Computed values

BiSc3S6 (P21/m)
functional: r²SCAN's bands fitted to HSE06's (with spin-orbit coupling)
input bandgap (HSE06+SOC): 2.00 eV